Simulation summary

CaYAgS3 (space group C2/m) by DFT-HSE06 → formation energy from the elements -1.8 eV per atom
GaAlSb2 (space group Pmm2) by vdW-DF2 → effective mass of electrons 0.03 m0
RbBaSrTlI6 (space group R3) by r2SCAN+SOC → enthalpy of mixing ΔH_mix from the R3 end members RbBa2TlI6 and RbSr2TlI6 1.505 meV per atom
VWO5 (space group Amm2) by HISS → highest spin magnetic moment among all atomic sites 0.879 μB
TaBiO5 (space group C2/c) by DFT-PBEsol (remark: doubtful) → mean high-frequency relative permittivity 4.345, polarization-averaged long-wavelength refractive index 2.085
SrCaSi4 (space group P-3m1) by DFT-HSE06 (remark: doubtful: it includes the strain energy of another functional's geometry) → formation energy from the elements -0.4 eV per atom
Lu2ZrRh (space group P4/mmm) by DFT-HSE06 → volume per atom 23 Å³ per atom
D019 Fe3Ga, uniaxially strained by +1.6% along [0001], zero transverse strain by PBEsol+DMFT → calculated E_gap 0.0 eV